Calculations on an O atom (in a molecule with no bond to the surface; bonded to C; accepting 2 H bonds from O) of intact adsorbed CF3COOH on α-cristobalite SiO2(101) with 4.9 single silanols per nm² (coverage 0.61 per nm²) with r²SCAN+rVV10 yield a d_O-C of 1.22 Å, a min. accepted H-bond length (H···A, donor O) of 1.81 Å and a z − z(top heavy atom of the adsorbate-free surface) of 1.2 Å.